First-principles data

DFT (PBEsol) predicts that Mg2Hg3S4Se (R3m) has a conduction-band effective mass of 0.07 m₀.

GFN1-xTB (tight binding) gives AlB3N4 (Imm2) (pressure: 6 GPa) (remark: doubtful) a conduction-band effective mass of 2.50 m₀.

DFT (PBE) gives MgV2O6 (C2/m) (remark: doubtful) a conduction-band effective mass of 2.74 m₀.

DFT (PBEsol) predicts that K2SnCl6 (P21/c) (+0.8% biaxial strain in the (010) plane) has a conduction-band effective mass of 0.74 m₀.

DFT (PBEsol) predicts that ordered In0.5Ga0.5N (P3m1) (under +2.4% shear between [0001] and [1-100]) (remark: doubtful: the gap is so narrow that the bands may be inverted) has a conduction-band effective mass of 0.05 m₀.

DFT-LDA gives an ultrathin sheet of CrMoO6 (isotropic in-plane strain of -1%) a conduction-band effective mass of 0.89 m₀.

DFT-LDA gives SnPbCl4 (P2/m) a conduction-band effective mass of 0.52 m₀.

WC predicts that titanium orthosilicate (C2) (remark: doubtful) has a conduction-band effective mass of 1.92 m₀.

DFT (r2SCAN) gives ordered Ge0.4Si0.6 (R3m) (ε_biax = +2% in the (0001) plane) (remark: doubtful) a conduction-band effective mass of 0.32 m₀.

vdW-DF gives ordered Hf0.5Ti0.5O2 (R-3m) a conduction-band effective mass of 1.06 m₀.

DFT (PBE) predicts that Mg4CBr4 (I4/mmm) (pressure: 3 GPa) has a conduction-band effective mass of 0.14 m₀.

DFT (PBEsol) gives GaAlB3N5 (R3m) (-0.75% biaxial strain in the (11-20) plane) (remark: doubtful) a conduction-band effective mass of 0.44 m₀.

DFT-LDA predicts that Mg2CdZn2O5 (R3m) (+2.25% biaxial strain in the (10-10) plane) has a conduction-band effective mass of 0.17 m₀.

DFT (PBE) predicts that AgAsO3 (R3m) (remark: doubtful: it relaxed to a cell whose proportions differ from the given one's by over 8%) has a conduction-band effective mass of 0.37 m₀.

DFT (PBEsol) predicts that Rb2KNbO8 (I-42m) has a conduction-band effective mass of 2.27 m₀.

DFT (r2SCAN) predicts that Ga4Al2P5As (Pmm2) (uniaxial [010] strain of -0.5%) has a conduction-band effective mass of 0.38 m₀.

GLLB-SC predicts that Mg3AsH3 (Pm-3m) has a conduction-band effective mass of 0.32 m₀.

DFT (PBE) gives CuInPI (I212121) (under +4.5% shear between [010] and [001]) (remark: doubtful: the gap is so narrow that the bands may be inverted) a conduction-band effective mass of 0.06 m₀.

DFT (PBE) gives Pb8SeTe7 (C2/m) (+0.8% uniaxial strain along [010]) a conduction-band effective mass of 0.14 m₀.

DFT (PBE) gives iron trigallide (P42/mnm) (ε_biax = +3% in the (001) plane) (remark: doubtful) a conduction-band effective mass of 1.27 m₀.

PBE+D3(BJ) gives ordered AlSe0.75S0.25 (P3m1) a conduction-band effective mass of 0.69 m₀.

DFT (r2SCAN) predicts that scandium sesquioxide (R3m) has a conduction-band effective mass of 0.85 m₀.

DFT-LDA predicts that lanthanum aluminium oxide (P3m1) has a conduction-band effective mass of 0.39 m₀.

RPBE predicts that ordered Sn0.5Si0.5Se2 (C2) has a conduction-band effective mass of 0.43 m₀.

LAK gives HfMoO5 (I4mm) (remark: doubtful) a conduction-band effective mass of 0.51 m₀.

DFT (PBEsol) gives Cd3Zn2O5 (R-3m) (on the lattice of Mg3Zn2O5) a conduction-band effective mass of 0.21 m₀.

AM05 gives Ba3SnTi2O9 (P4/mmm) a conduction-band effective mass of 0.64 m₀.

DFT (PBE) predicts that In2GaAlS6 (Cm) has a conduction-band effective mass of 0.45 m₀.

DFT (PBEsol) gives AgBeN (P21/c) a conduction-band effective mass of 0.41 m₀.

revPBE+D3 predicts that an ultrathin sheet of gallium mononitride has a conduction-band effective mass of 0.24 m₀.

DFT (PBEsol) gives spinel cobalt gallate (constrained to the MnGa2O4 lattice) a conduction-band effective mass of 0.34 m₀.

DFT (PBE) gives InAlO3 (R3c) a conduction-band effective mass of 0.29 m₀.